Simulation summary

Au6InAl2 in No. 15 by r²SCAN+rVV10 -> shear modulus 24 GPa, Young's modulus 67 GPa
Ca4Ni4Ge3 in No. 63 by DFT (r2SCAN) -> volume 19.2 Å³ per atom